First-principles data

Ba2SbCl (No. 166) by HSEsol → net spin moment 0.0 μB/atom
NdTeI (R-3m) by GGA-PBE → volume per atom 44 Å³ per atom
Lu2O2IBr (No. 11) by HSEsol → net spin moment 0.0 μB/atom
TiRuAs (No. 189) by r2SCAN meta-GGA → volume per atom 15 Å³ per atom
ZrCuZn (Imma) by r2SCAN meta-GGA → formation enthalpy -0.2 eV per atom
SrAl2Te4 (I422) by HSE06 hybrid DFT → theoretical min. direct gap 2.35 eV, crystal density 4.61 g cm⁻³, energy relative to the most stable decomposition products 15 meV atom⁻¹
RuVO2F6 (No. 4), transition: Néel by r2SCAN linear response, mean field → mean-field Néel temperature T_N from linear-response theory 593 K
1T-Nb2CS2 by r2SCAN+rVV10 → formation enthalpy -1.1 eV per atom
KAsTeO6 (No. 74) by r2SCAN+rVV10 → formation enthalpy -1.4 eV per atom
Pa3Ge (No. 221) by r2SCAN meta-GGA → crystal density 14.19 g cm⁻³, energy of cohesion 6.07 eV per atom, density of states at the Fermi level 1.87 per eV per atom
NaLiScF5 (No. 36) by r2SCAN meta-GGA → net spin moment 0.0 μB/atom
alpha-AlPO4 by an optimally tuned hybrid → theoretical band gap E_g 10.2 eV; vs experiment: AlPO4 (phase not stated): optical gap = 8.1 eV
ScMgGa (F-43m) by r2SCAN meta-GGA → formation enthalpy -0.4 eV per atom
Ca2AuBi (No. 225) by GGA-PBE → crystal density 7.30 g cm⁻³, energy of cohesion 3.19 eV per atom, density of states at the Fermi level 0.01 per eV per atom
CsCuF4 (No. 140) by r2SCAN meta-GGA → volume per atom 20 Å³ per atom
Cs2PbCl6 (No. 225), gap: G0W0 by the Bethe-Salpeter equation (on r2SCAN's bands) → E_b^BSE (lowest singlet exciton) 1.014 eV, first bright exciton energy above S_1 416 meV, E(first non-dark singlet) − E(S_1) 416 meV, total oscillator strength density of the lowest-lying bright exciton 0.62 per nm³, lowest bright exciton oscillator strength for optimally polarised light 0.6 per nm³, E(S_1) − E(T_1) 203.1 meV
YSc2Te2Br5 (No. 2) by r2SCAN+D4 → volume per atom 34 Å³ per atom
MnFe2Se4 (I-42m) by r2SCAN+rVV10 → crystal density 4.87 g cm⁻³, energy of cohesion 3.91 eV per atom
PdAs2O6 (No. 162) by r2SCAN meta-GGA → crystal density 6.14 g cm⁻³
β-MnS (No. 216) by r2SCAN linear response → spin-wave bandwidth (linear response) 60 meV, paramagnetic Curie temperature θ_p from linear-response theory -1111 K; vs experiment: Curie-Weiss temperature = -982 K (β)
SrCaCoN2 (C2/m) by r2SCAN meta-GGA → maximum on-site magnetic moment 1.63 μB, saturation magnetisation μ_0M_s 0.00 T, energy of the lowest non-ferromagnetic order relative to the ferromagnetic state -177 meV per magnetic atom
Li2CoF5 (C2/c) by r2SCAN+U → net spin moment 0.0 μB/atom
MnFeCoRh (F-43m) by GGA-PBE → crystal density 8.77 g cm⁻³, energy relative to the most stable decomposition products 120 meV atom⁻¹, energy of cohesion 4.93 eV per atom, density of states at the Fermi level 0.44 per eV per atom
RbLiSe (No. 129) by r2SCAN meta-GGA → crystal density 3.57 g cm⁻³, energy relative to the most stable decomposition products -39 meV atom⁻¹, energy of cohesion 3.00 eV per atom
Nb4NiP (No. 124) by r2SCAN meta-GGA → crystal density 8.18 g cm⁻³, energy of cohesion 6.13 eV per atom, density of states at the Fermi level 0.73 per eV per atom
Rb3BO3 (No. 2) by GGA-PBE → net spin moment 0.0 μB/atom
Mn3PbN (No. 221) by r2SCAN meta-GGA → volume per atom 15 Å³ per atom
AgNiF6 (No. 2) by r2SCAN+U → maximum on-site magnetic moment 0.88 μB, saturation magnetisation μ_0M_s 0.00 T
UTaN2 (No. 194) by r2SCAN meta-GGA → crystal density 15.14 g cm⁻³, energy relative to the most stable decomposition products 282 meV atom⁻¹, energy of cohesion 6.95 eV per atom, density of states at the Fermi level 0.49 per eV per atom
FrAlHBr3 (P212121) by HSE06+D3 → theoretical min. direct gap 6.40 eV, theoretical band gap with SOC 6.27 eV, crystal density 4.31 g cm⁻³, energy relative to the most stable decomposition products 10 meV atom⁻¹
Cu3Au-type Mn3Sb by r2SCAN meta-GGA → rigidity modulus 43 GPa, E 107 GPa
MnCoSb (No. 62) by r2SCAN meta-GGA → maximum on-site magnetic moment 3.87 μB, saturation magnetisation μ_0M_s 1.18 T, absolute spin polarisation at the Fermi level 100 %, energy of the lowest non-ferromagnetic order relative to the ferromagnetic state 55 meV per magnetic atom; vs experiment: MnCoSb (Fm-3m superstructure of C1b): saturation moment per atom = 1.27 μB (stoichiometric bulk sample)